Calculated properties

amorphous InGaZnO4 of low density (4.75 g/cm³), O atom (bonded to 1 In and 2 Zn; 3.53 Å from the defect) at an O vacancy (charge +2; the missing O was bonded to 1 In, 1 Ga and 1 Zn; nearest metals In at 2.3 Å, Zn at 2.4 Å, Ga at 2.7 Å, Zn at 2.9 Å and Zn at 3.5 Å)
functional: HSE06 on r²SCAN geometries
remark: such values missed their lab check; a learned potential made the glass; includes a lasting rearrangement of the glass
nuclear quadrupole coupling constant C_Q of ¹⁷O: 4.27 MHz